Computed values

Formula  Space group  Functional  V/N [Å3/atom]
Ca2CoTeO6  P21/c  r²SCAN+U  11.8
Y5Ir2O12  C2/m  r2SCAN  13.2
Ti4PdZn  P4/mmm  r²SCAN+rVV10  15.8
IrCu  P4/nmm  r2SCAN  12.9